1. CH₂C(O)CHC(C)O(ads) → CH₂C(O)CC(C)O(ads) + H(ads) on the Mo(321) surface: RPBE//rev-vdW-DF2 Ea from the adsorbed reactant 1.29 eV
2. reaction cyclo[CCHCHCHCHCH]* → CHCHCHCHCHC* on Si-terminated tetragonal MoSi2(112): optB88-vdW//rev-vdW-DF2 (remark: the same calculation in rev-vdW-DF2 missed its lab check; the surface itself rearranges; a much lower path may exist) Ea from the adsorbed reactant 2.38 eV
3. reaction Al(CH3)(Cp)* → Al(Cp)* + CH3* on Al-terminated θ-CuAl2(001): r2SCAN+rVV10//rev-vdW-DF2 (remark: the same calculation in rev-vdW-DF2 missed its lab check; a bond is so stretched that an adsorbate may be little more than its pieces; the barrier may be far too high, as the path may not begin at the reactant's lowest pose; the path may not begin at the reactant's pose) Ea from the adsorbed reactant 0.48 eV
4. reaction Co(EtCp)* → Co(cyclo[C(CHCH3)CHCHCHCH])* + H* on Al/Co-terminated CoAl(110): optB88-vdW//rev-vdW-DF2 (remark: the same calculation in rev-vdW-DF2 missed its lab check; the program warned about an electronic state) Ea from the adsorbed reactant 0.72 eV
5. elementary step H₂O* → OH* + H* over the silicon-terminated (021) facet of C49-phase TiSi₂ (axis convention a < c < b): optB88-vdW//rev-vdW-DF2 (remark: the same calculation in rev-vdW-DF2 missed its lab check; the surface itself rearranges) Ea from the adsorbed reactant 0.14 eV, transition-state energy relative to the gas-phase reactant -0.26 eV
6. elementary step HCO* → CO* + H* on the Al-terminated (110) surface of γ-TiAl: optB88-vdW//rev-vdW-DF2 (remark: the same calculation in rev-vdW-DF2 missed its lab check) Ea from the adsorbed reactant 0.65 eV
7. cyclo[C(CH₂CH₃)(SiCl₂)CHCHCHCH]* dissociation to (EtCp)* and SiCl₂* over Ru/Si-terminated RuSi(110) in the CsCl structure: rev-vdW-DF2 (remark: this method missed its lab check) Ea from the adsorbed reactant 1.11 eV
8. the reaction ring-C5* → CCCCC* on Ru(10-15), ring-C5: a ring of bare carbon atoms: rev-vdW-DF2 (remark: this method missed its lab check) Ea from the adsorbed reactant 0.17 eV
9. Ni/Si-terminated NiSi(111): SiCl₂OC(CH₃)(CHC(CH₃)(O))* -> SiClOC(CH₃)(CHC(CH₃)(O))* + Cl*: r2SCAN+rVV10//rev-vdW-DF2 (remark: the same calculation in rev-vdW-DF2 missed its lab check; the surface itself rearranges) Ea from the adsorbed reactant 0.77 eV
10. SiH₂Cl₂(ads) → SiHCl₂(ads) + H(ads) on the W(110) surface: RPBE//rev-vdW-DF2 (remark: it probably has a faster way to split) Ea from the adsorbed reactant 0.05 eV, transition-state energy relative to the gas-phase reactant -1.78 eV
11. CH₂CO(a) → CH₂(a) + CO(a) on the iridium (111) surface: r2SCAN+rVV10//rev-vdW-DF2 (remark: the same calculation in rev-vdW-DF2 missed its lab check) Ea from the adsorbed reactant 0.60 eV, transition-state energy relative to the gas-phase reactant -1.59 eV
12. reaction Rh(Me-amd)(CO)* → Rh(Me-amd)* + CO* on Rh(111), Me-amd: N,N'-dimethylacetamidinate: r2SCAN+rVV10//rev-vdW-DF2 (remark: the same calculation in rev-vdW-DF2 missed its lab check; an earlier saddle may be higher; the slab's lower magnetic state isn't used; the top lies below the separated reactants or products) Ea from the adsorbed reactant 0.41 eV
13. reaction Ru(tmm)(CO)3* → Ru(CH2C(CH)CH2)(CO)3* + H* on Al-terminated RuAl(100) precovered with 1.9 tmm per nm², 1.61 nm² cell, tmm: trimethylenemethane: optB88-vdW//rev-vdW-DF2 (remark: the same calculation in rev-vdW-DF2 missed its lab check on clean surfaces' barriers) Ea from the adsorbed reactant 1.19 eV, ΔETS relative to the clean surface (gas-phase reference for both) -0.16 eV
14. SiHBr₃* → SiHBr₂* + Br* on the Si-terminated TaSi₂(101̄2) surface: rev-vdW-DF2 (remark: this method missed its lab check; a lower path, on which other bonds change too, may exist) Ea from the adsorbed reactant 0.33 eV, transition-state energy relative to the gas-phase reactant -0.17 eV
15. reaction Ti(CH3CH(CH3)OH)(CH3CH(CH3)O)3N* → Ti(CH3CH(CH3)O)3N* + CH3CH(CH3)OH* on N/Ti-terminated TiN(100): RPBE//rev-vdW-DF2 Ea from the adsorbed reactant 0.15 eV
16. cyclo[CH₂CH₂CH₂CH₂CH₂]* → cyclo[CH₂CH₂CH₂CH₂CH]* + H* on Ni(111): RPBE//rev-vdW-DF2 (remark: the reactant is unbound in this method, so this means little) Ea from the adsorbed reactant 1.03 eV